Simulation summary

HSE06 run on alpha-Al2O3, Fe on the Al site, charge -1, spin 2, about C1 symmetry, nucleus: Al with 6 O at 1.82 to 1.99 Å, 3.16 Å from the atom with the most spin (remark: the isotropic part lacks core polarization) finished: isotropic hyperfine parameter a for ²⁷Al = 1.56 MHz, b(²⁷Al) = (A_∥ − A_iso)/2 = 0.65 MHz